* LiSb3O4Cl2 [Amm2], (001) surface: r²SCAN surface energy per unit area 0.31 J/m²
* GdZnSn [P63/mmc]: r²SCAN ΔEf -0.66 eV/atom
* V12O29 [#12]: r2SCAN+U D_calc 3.70 g/cc, energy relative to competing phases 27 meV atom⁻¹, density of states at the Fermi level 0.06 per eV per atom
* Sn2SeS [#11]: an optimally tuned hybrid (PBE-based) tuned short-range exact-exchange admixture 24.1 %, spread of the WF selected for tuning 3.10 Å²
* (01-12)-oriented SrAlSiH surface [#156]: r²SCAN (remark: may be polar) surface energy per unit area 0.97 J/m²
* Tb3ThC2 [R-3m]: optB86b-vdW D_calc 8.84 g/cc, energy relative to competing phases 17 meV atom⁻¹, density of states at the Fermi level 1.21 per eV per atom
* Bi2Ge3Se6 [#166], non-spin-polarized: optB86b-vdW volume per atom 25.3 A^3/atom
* (130)-oriented VMnGa5 surface [#65]: r²SCAN surface energy per unit area 1.29 J/m²
* AgAsTeO6 [P-31c]: r²SCAN magnetic moment per atom 0.00 μB/atom
* (20-1)-oriented Al4TiO8 surface [#12]: r²SCAN valence band maximum below the vacuum level 8.39 eV
* ThS [Fm-3m]: r²SCAN shear modulus μ 40.6 GPa, Young modulus 110 GPa
* ScPt7Si2 [I4/mmm]: r²SCAN shear modulus μ 82 GPa, Young modulus 218 GPa
* Sr3Fe2O5Br2 [#139]: HSE06+D3 magnetic moment per atom 0.00 μB/atom
* Y2ZrN3 [#164]: r²SCAN ΔEf -1.96 eV/atom
* Al2SnO5 [#63]: HSE calculated band gap Eg 5.10 eV
* NiMn2S4 [#74]: r²SCAN ΔEf -0.79 eV/atom